Simulation summary

β-Ga<sub>2</sub>O<sub>3</sub>, vacancy-S pair (V<sub>O</sub>–S<sub>O</sub>), on the O site with 3 Ga neighbours at a mean 1.91 Å and the O site with 4 Ga neighbours at a mean 2.01 Å, net spin 0 μB at charge +2 and 1 μB at charge +1, in a metastable form at charge +1
functional: DD-r²SCAN
remark: one charge is never the lowest (negative U); such values missed their lab check
relaxation energy (charge +2, from the geometry of charge +1): 1.24 eV
Huang Rhys factor (charge +2, from the geometry of charge +1): 35
effective phonon energy (charge +2, along the +2/+1 configuration coordinate): 30 meV
effective phonon energy (charge +1, along the +2/+1 configuration coordinate): 26 meV

aqueous conversion of [Ti(H2PO4)(OH)(H2O)4]⁺ (octahedral, doublet, ligand bound by 1 phosphoryl O, protonated at phosphoryl O ×2) to [Ti(H2PO4)(OH)(H2O)3]⁺ (square pyramidal, doublet, ligand bound by 1 phosphoryl O, protonated at phosphoryl O ×2), balanced by liquid water; ligand, in any protonation state: phosphate
functional: ωB97M-V/SMD//B3LYP-D4 with no outer waters
remark: not checked against measurements
standard Gibbs energy change at 25 °C: 18.5 kJ/mol

RuO<sub>4</sub> on H/Ru(10-15) at an H precoverage of 14.8 atoms/nm², 1.35 nm² cell
functional: RPBE//rev-vdW-DF2
remark: the same calculation in rev-vdW-DF2 missed its lab check on clean surfaces; the layer rearranges into a higher form than its reference, and a lower one may exist; it may split as it lands; the layer has a lower arrangement that the search missed
change in adsorption energy from the clean surface (positive if weaker): 2.48 eV

gas-phase reaction MoH2Cp2 + Si(NH2)4 → MoH2(NH2)Cp + Si(NH2)3(cyclo[CHCHCHCHCH]), second reactant: a molecular model of an amino group; surface modeled: silicon nitride
functional: ωB97M-V//ωB97X-D3(BJ)
remark: another of the model's groups binds in the highest saddle, which may lie too low
Eckart tunneling factor at the highest transition state (100 °C): 1
Eckart tunneling factor at the highest transition state (200 °C): 1
Eckart tunneling factor at the highest transition state (300 °C): 1
Eckart tunneling factor at the highest transition state (400 °C): 1

diamond-cubic Ge (Fd-3m), N on Ge's site next to Si on Ge's site, at the measured lattice, charge -1, Cs symmetry, atom: the defect's N, with 1 Si and 2 Ge as neighbours
functional: DFT-r2SCAN
single-atom (Einstein) wavenumber (stiffest axis, with all other atoms held): 624 cm-1
single-atom (Einstein) wavenumber (middle axis, with all other atoms held): 479 cm-1
single-atom (Einstein) wavenumber (softest axis, with all other atoms held): 231 cm-1

aqueous cleavage of the Si-C bond of Si(OH)2F-CH2SiH3 (a cluster model of SiC or SiCO) by water (helped by ethylenediamine), 3 further explicit waters, etchant at 1 mol/L, associative path
functional: ωB97M-V/SMD//B3LYP-D4
remark: this method missed its lab check
electronic energy of the reactant complex relative to the separated reactants: -64.4 kJ/mol
electronic energy of the first transition state relative to the separated reactants (Si-O forms and 2 H transfers): -21.7 kJ/mol
electronic energy of the intermediate relative to the separated reactants (adduct): -51.6 kJ/mol
electronic energy of the second transition state relative to the separated reactants (Si-C breaks and 2 H transfers): 54.8 kJ/mol
electronic energy of the product complex relative to the separated reactants: -145.7 kJ/mol

amorphous In2O3, O atom (bonded to 4 In; 3.64 Å from the defect) at interstitial H (charge -1; as a hydroxyl; nearest metals In at 2.4 Å, In at 2.5 Å, In at 2.7 Å, In at 2.9 Å and In at 2.9 Å)
functional: DFT-r2SCAN
remark: not checked against measurements; a learned potential made the glass; it may ionize in a larger cell; metals trap two of the electrons, and in HSE06 such forms are almost never as stable as charge +1; includes a lasting rearrangement of the glass; without the cell's charged background, about 0.2 eV higher per unit of positive charge; with the core hole its sign may differ
initial-state O 1s binding-energy shift (relative to its element's mean in the defect-free film): 0.51 eV
initial-state O 1s binding-energy shift (relative to the same atom without the defect): 0.24 eV

amorphous oxide of In and Zn in the atomic ratio 1:5, O atom (bonded to 2 In and 2 Zn; 3.03 Å from the defect) at interstitial H (charge -1; as a hydroxyl; nearest metals Zn at 2.3 Å, Zn at 2.3 Å, Zn at 2.5 Å, Zn at 2.5 Å and In at 2.6 Å)
functional: DFT-r2SCAN
remark: such values missed their lab check; a learned potential made the glass; it may ionize in a larger cell; metals trap two of the electrons, and in HSE06 such forms are almost never as stable as charge +1; the sign means little, as η is near 1
quadrupole coupling C_Q of ¹⁷O: -1.49 MHz
field-gradient asymmetry η: 0.94

aqueous oxidation of the Si-Sb bond of SiH2(OH)-SbH2 (a cluster model of antimony-doped silicon) by peracetic acid, 3 further explicit waters, etchant at 1 mol/L, multistep oxidation
functional: LC-ωPBE-D3(BJ)/SMD//B3LYP-D4
remark: this method missed its lab check
Gibbs energy of the intermediate relative to the separated reactants (adduct, 25 °C): 84.8 kJ/mol
Gibbs energy of the second transition state relative to the separated reactants (Sb-O forms, Si-Sb breaks, O-O breaks and 2 H transfers, 25 °C): 95.9 kJ/mol

In1 P1, In antisite on the P site (In<sub>P</sub>), net spin 2 μB at charge +2 and 3 μB at charge +1
functional: DD-r²SCAN
remark: the spin is unsure
mass-weighted displacement ΔQ between the charge states (+2/+1): 4.18 amu^½ Å
largest displacement of an atom between the charge states (+2/+1): 0.23 Å

wurtzite AlN (P63mc), Ga on Al's site next to Li on Al's site, charge -1, spin 1/2, about Cs symmetry, nucleus: N with 3 Al at 1.88 to 1.89 Å and 1 Ga at 1.97 Å, 2.97 Å from the atom with the most spin
functional: PBEsol on HSE06 geometries
isotropic ¹⁴N hyperfine coupling a: 2.50 MHz
axial ¹⁴N hyperfine coupling b (A∥ = a + 2b): 2.60 MHz
quadrupole coupling eQVzz/h of ¹⁴N: 1.17 MHz
net spin on the atom (in its Voronoi cell): 0.049 electrons

Mo (Im-3m), periodically ordered alloy containing 1 Mg_Mo per 16 Mo lattice sites, neutral Mo15Mg cell of symmetry Pm-3m, in tension along [100], other stresses relaxed
functional: DFT-PBEsol
true tensile stress (at 1% tensile strain): 3.36 GPa
true tensile stress (at 2.5% tensile strain): 8.04 GPa
true tensile stress (at 5% tensile strain): 14.8 GPa
true tensile stress (at 7.5% tensile strain): 20.2 GPa
true tensile stress (at 10% tensile strain): 24.1 GPa
true tensile stress (at 12.5% tensile strain): 25.7 GPa

O1 Zn1, Co atom occupying a Zn lattice site (Co<sub>Zn</sub>), net spin 4 μB at charge +1 and 3 μB at charge 0
functional: DFT-r2SCAN
mass-weighted displacement ΔQ between the charge states (+1/0): 1.21 amu^½ Å
largest displacement of an atom between the charge states (+1/0): 0.10 Å

16-formula-unit wurtzite MgO supercell with 8 Be_Mg, one quasi-random cell, stress-free
functional: r²SCAN+rVV10
remark: not checked against measurements; the rock-salt cell is probably only metastable; the rock-salt cell is far from its ideal form; the wurtzite cell's phonons weren't tested
energy relative to the rock-salt phase: -53.2 meV per formula unit

amorphous oxide of In and Ga in the atomic ratio 2:1, O atom (bonded to 3 In and 1 Ga; 3.09 Å from the defect) at an O vacancy (charge +2; the missing O was bonded to 2 In and 1 Ga; nearest metals Ga at 2.6 Å, In at 2.6 Å, In at 2.8 Å, In at 3.2 Å and In at 3.4 Å)
functional: DFT-r2SCAN
remark: not checked against measurements; a learned potential made the glass; includes a lasting rearrangement of the glass; without the cell's charged background, about 0.2 eV higher per unit of positive charge; with the core hole its sign may differ
initial-state O 1s binding-energy shift (relative to its element's mean in the defect-free film): 0.12 eV
initial-state O 1s binding-energy shift (relative to the same atom without the defect): 0.11 eV

a-In–Ga–Zn–O with cation ratio In:Ga:Zn = 1:3:2, Ga atom (neighbours O at 1.89, 1.95, 2.01 and 2.14 Å; H at 1.58 Å; nearest metal Ga at 2.81 Å; 1.58 Å from the defect) at an O vacancy with one H 3.6 Å away (charge -1; as H on metal; the missing O was bonded to 1 Ga and 3 Zn; the metals nearest to the vacant site are Zn at 1.2 Å, Ga at 1.6 Å, Zn at 2.4 Å, Ga at 3.0 Å and Ga at 3.5 Å)
functional: LAK on r²SCAN geometries
remark: such values missed their lab check; a learned potential made the glass; metals trap two of the electrons, and in HSE06 such forms are almost never as stable as charge +1
quadrupole coupling C_Q of ⁷¹Ga: -18.9 MHz
field-gradient asymmetry η: 0.39